Computed values

crystal & system & method & remark & final-state energy relative to the isolated neutral dangling bond and gas-phase H2 [eV] \\
\hline
near-interface Si dangling bond with three C back-bonds at SiO2 on both polar faces of 4H-SiC, in model 2 & 0.7 Å into the 4H-SiC from interface 1, the Si face, (0001), of 4H-SiC against SiO2, total charge 0, reaction: Si• + H2 → Si-H + H & r2SCAN meta-GGA & one path at one site in one model; the end is hardly a minimum; the same calculation in HSE06 missed its lab check & 1.05 \\
trivalent silicon defect bonded to three oxygen atoms near the SiO2/Si(001) interface in model 2 & 2.6 Å into the amorphous SiO2 from interface 1, total charge 0, reaction: Si• + H2 → Si-H + H & RPBE & one path at one site in one model; the products have a lower arrangement; the same calculation in HSE06 missed its lab check & 0.90 \\
•N≡Ga3 center near the Si3N4 interface with polar GaN surfaces & 0.9 Å into the GaN from interface 2, the N face, (000-1), of GaN against Si3N4, total charge 0, reaction: N• + H2 → N-H + H & HISS & one path at one site in one model; the released atom ends up bonded, not free; an end point may not be fully relaxed; the path dips below its end; not checked against measurements & -0.47 \\
•Si≡Si_3 centre near the interface of Si(001)/SiO2/HfO2 & 0.6 Å into the Si from interface 4, the lower (001) face of Si against SiO2, total charge 0, reaction: Si• + H2 → Si-H + H & HISS & one path at one site in one model; the released atom ends up bonded, not free; an end point may not be fully relaxed; the path dips below its end; the same calculation in HSE06 missed its lab check & 0.68 \\